crystal & symmetry & theory & volume [Å³ per atom] \\
\hline
KNaTiO3 & C2/c & r²SCAN & 14.2 \\